ScZrN2 [No. 166]
functional: BEEF-vdW
average DOS within approximately ±0.2 eV of the Fermi level: 0.253 states/eV per atom
mean Fermi velocity ⟨vF⟩: 7.820 10⁵ m/s

(110) Y2CuTe surface [No. 63], 7.9 Å film
functional: DFT-r2SCAN
mean NN distance: 2.906 Å
distance between the top and bottom atomic planes of the slab: 7.178 Å
minimum nearest-neighbour distance: 2.779 Å

ordered Ge0.6875Si0.3125 [No. 8], phosphorus-on-germanium substitution (site 8 of 11), 1 in 33
functional: GFN1-xTB (tight binding)
calculated HOMO-LUMO gap: 0.000 eV

(001) RuAsSe surface [No. 14], 14.1 Å film
functional: DFT-PBEsol
surface formation energy: 1.14 J/m²

SrPbGe [No. 62]
functional: MACE-MPA-0 (machine-learned potential)
bulk modulus K: 36 GPa

TiSi2 [No. 153], lead-on-titanium substitution, 1 in 9
functional: DFT (LDA)
average DOS within approximately ±0.4 eV of the Fermi level: 0.410 states/eV per atom

(100) RbKCaH4 surface [No. 107], 8.8 Å film
functional: DFT-r2SCAN
VBM depth below vacuum: 4.20 eV

IrZnIn2 [No. 194]
functional: HSE12
average DOS within approximately ±0.2 eV of the Fermi level: 0.176 states/eV per atom

RuIrNi2Al4 [No. 166], platinum-on-iridium substitution, 1 in 4
functional: DFT-PBEsol
average DOS within approximately ±0.4 eV of the Fermi level: 0.482 states/eV per atom

(110) Ta5W3 surface [No. 123], 11.4 Å film
functional: r2SCAN+SOC
surface formation energy: 2.91 J/m²

Rb2ZnP2Se6 [No. 2], chlorine-on-selenium substitution (site 5 of 6), 1 in 24
functional: HISS
calculated largest gap near EF: 1.535 eV
calculated HOMO-LUMO gap: 1.514 eV
net spin magnetization integrated over the cell: 1 Bohr magnetons
highest spin magnetic moment among all atomic sites: 0.267 Bohr magnetons

Sr2CoOsO6 [No. 87]
functional: MACE-MPA-0 (machine-learned potential)
V/N: 12.8 Å3/atom

RbCuF3 [P4/mbm]
functional: DFT-HSE06
average DOS within approximately ±0.4 eV of the Fermi level: 0.188 states/eV per atom

NiSb15Te12 [Cm]
functional: DFT-PBEsol
remark: doubtful
highest spin magnetic moment among all atomic sites: 0.078 Bohr magnetons

Co3C2Se2O10 [C2/m], Ni substituting for Co (site 1 of 2), 1 in 6
functional: vdW-DF2
remark: doubtful: the moment doesn't fit the electron count, so bands are partly filled on this k-mesh
net spin magnetization integrated over the cell: 15.54 Bohr magnetons
highest spin magnetic moment among all atomic sites: 2.588 Bohr magnetons

BaPtTe [No. 63]
functional: DFT-r2SCAN
cell parameter a: 4.672 Å
b: 8.078 Å
c: 9.288 Å
D_calc: 8.716 g/cm³
mean NN distance: 2.980 Å
average nearest-neighbor distance around Ba (CN = 12): 3.557 Å

Sc4In4Te3Se5 [No. 8]
functional: MACE-MPA-0 (machine-learned potential)
enthalpy of formation: -1.06 eV/atom

BaMnPtO6 [No. 149], neutral vacant barium site, 54-atom cell
functional: DFT-r2SCAN
mean outward relaxation of the nearest neighbours around the defect: 0.028 Å
largest displacement of a host atom: 0.078 Å

(110) YScAgCu surface [No. 99], 4.8 Å film
functional: HSEsol
work function: 3.41 eV

Mg2LaInSi [I4mm], Zn substituting for Mg, 1 in 10
functional: DFT-r2SCAN
cell parameter a: 4.445 Å
c: 11.93 Å
mean dopant-site bond length (CN = 8): 2.925 Å
relative change in volume per atom: -1.357 %

two-layer pseudowollastonite (CaSiO3) [C2/c], In substituting for Si (site 1 of 2), 1 in 6
functional: HISS
calculated largest gap near EF: 4.697 eV
calculated HOMO-LUMO gap: 0.158 eV
net spin magnetization integrated over the cell: 1 Bohr magnetons
highest spin magnetic moment among all atomic sites: 0.369 Bohr magnetons

(11-20) AgAlSe2 surface [No. 156], 3.7 Å film
functional: DFT-r2SCAN
VBM depth below vacuum: 6.05 eV

Sr2Au6AgZn [No. 12]
functional: DFT-PBEsol
average DOS within approximately ±0.4 eV of the Fermi level: 0.360 states/eV per atom

ordered Cd0.6Hg0.4Se [No. 160]
functional: DFT-HSE06
calculated direct band gap: 0.634 eV